DFT results

When CaPdIn4 (Cmcm, orthorhombic) is calculated with DFT-r2SCAN, the bulk modulus B is 61 GPa. When BaU2Te5 (I4/mcm) is calculated with r²SCAN+rVV10, the Te 5s-band center vs. VBM (occupied states) is -10.79 eV, the n(Te 5p) per atom summed over filled states is 4.4 and the Te 5p-band center vs. VBM (occupied states) is -2.43 eV. When Y2Ru5B4 (Fmmm, orthorhombic) is calculated with DFT-r2SCAN, the R(450 nm) is 43 %, the R(550 nm) is 42 %, the R(633 nm) is 45 % and the R(650 nm) is 47 %. When BaFe2Nb4O14 (P-1, triclinic) is calculated with r²SCAN+U, the magnetic moment per atom is 0.00 Bohr magnetons per atom. When Ca2Ni2Ag (Immm) is calculated with DFT-r2SCAN, the optical absorption per unit volume of a small spherical particle in water between 400 and 700 nm is 17 μm²/μm³ and the optical absorption per unit volume of a small spherical particle in water between 700 and 1350 nm is 6.6 μm²/μm³. When MgV4Ru5 (P4/mmm, tetragonal) is calculated with DFT-r2SCAN, the modulus of rigidity is 106 GPa, the Young's modulus (Y) is 273 GPa, the negative ratio of transverse to axial strain is 0.29, the ρ is 8.89 g/cm3, the bulk modulus (K) is 211 GPa and the A^U is 0.03. When CaGa2MoO6 (C2/c, monoclinic) is calculated with r²SCAN+U shifted to the HSE06 gap, the principal refractive index at 589 nm (24° from a) is 1.99, the refractive index n along [010] at λ = 589 nm is 2.01 and the refractive index at 33° from [001] at a wavelength of 589 nm is 2.14. When Ba6PtAu2 (P21/c) is calculated with DFT-r2SCAN, the avg. Bader charge (Ba) is 0.88 e, the avg. Bader charge (Pt) is -1.87 e and the avg. Bader charge (Au) is -1.70 e. We ran r²SCAN+U on SrNbV2O8 (P-3m1) and found that its volume scaling exponent of the magnetic moment is 0.33 and its bulk modulus (K) is 75.2 GPa. We ran DFT-r2SCAN on CaZn3Al2 (Cmcm, orthorhombic) (remark: metallic, and in good metals electrons carry most of the heat) and found that its K/μ is 2.11, its speed of sound (longitudinal) is 4.95 km/s, its S-wave velocity V_S is 2.66 km/s, its average speed of sound is 2.97 km/s, its θ_Debye is 335 K and its κ_min is 0.82 W/m·K. When Fe2CrAl (Fm-3m, cubic) is calculated with DFT-r2SCAN, the density of states at the Fermi level is 0.60 per eV per atom. We ran DFT-r2SCAN on KNa3Al4Si4O16 (P63) and found that its effective mass of electrons is 0.49 mₑ. When C16H21ClNRu (P-1) is calculated with r²SCAN+rVV10 shifted to the HSE06 gap, the calculated absorption threshold measured from the band-gap energy is 0.03 eV, the energy at which direct absorption first reaches 10 per micrometre is 2.74 eV and the theoretical maximum power conversion efficiency of a 0.5 μm thick solar cell from direct absorption is 7.0 %. When TiRh6Ga (P4/mmm, tetragonal) is calculated with DFT-r2SCAN, the free-carrier plasma frequency is 4.29 eV, the rms Fermi velocity ⟨v_F²⟩^(1/2) is 3.48 ×10⁵ m/s, the resistivity–mean free path product (ρλ) is 10.5 ×10⁻¹⁶ Ω m², the ħω_p,min is 4.19 eV, the maximum plasma frequency is 4.49 eV and the ρ_0λ along the best axis is 9.51 ×10⁻¹⁶ Ω m². We ran DFT-r2SCAN on Ni3FeTe4 (P-43m, cubic) and found that its density of states at the Fermi level with spin-orbit coupling is 0.64 per eV per atom. When Ca2NiCu3Sb4 (P-4m2) is calculated with DFT-r2SCAN, the dip position in the reflection spectrum is 630 nm and the dip reflectance is 37 %. When Fe2MoO4 (C2/m, monoclinic) is calculated with r²SCAN+U, the E_form is -1.73 eV atom⁻¹. We ran DFT-r2SCAN on BaTeO3 (P21, monoclinic) and found that its average volume of barium atoms by Bader partitioning is 25.4 Å³, its average volume of tellurium atoms by Bader partitioning is 25.9 Å³ and its average volume of oxygen atoms by Bader partitioning is 18.5 Å³. When CuZn2AsO6 (C2/c, monoclinic) is calculated with DFT-r2SCAN, the average volume of copper atoms by Bader partitioning is 8.1 Å³, the average volume of zinc atoms by Bader partitioning is 10.2 Å³, the average volume of arsenic atoms by Bader partitioning is 5.9 Å³ and the average volume of oxygen atoms by Bader partitioning is 11.7 Å³. We ran DFT-r2SCAN on CoIr3 (P4/mmm) and found that its avg. Bader charge (Co) is 0.45 e and its avg. Bader charge (Ir) is -0.15 e. When KZnInCl4 (P21/m) is calculated with r²SCAN+rVV10, the n(K 3p) per atom summed over filled states is 6.0, the K 3p-band center vs. VBM (occupied states) is -12.48 eV, the n(Zn 3d) per atom summed over filled states is 10, the Zn 3d-band center vs. VBM (occupied states) is -5.90 eV, the n(In 5s) per atom summed over filled states is 1.9 and the In 5s-band center vs. VBM (occupied states) is -1.70 eV. When Ca2YbSb2 (P-3m1, trigonal) is calculated with r²SCAN+rVV10, the effective mass of electrons is 0.48 mₑ. We ran DFT-r2SCAN on YScMg2 (P4/mmm, tetragonal) and found that its free-carrier plasma energy without interband screening is 3.79 eV, its unscreened plasma energy (minimum over polarisation directions) is 3.64 eV, its energy of the lowest-lying plasmon is 11.62 eV, its −ε_1/ε_2 at 633 nm is 0.21, its α_s (opaque sample) is 43 % and its daylight transmission at 10 nm thickness is 29 %. We ran r²SCAN+U+rVV10 on Rb2WCl6 (C2/m, monoclinic) and found that its effective mass of electrons is 5.40 mₑ.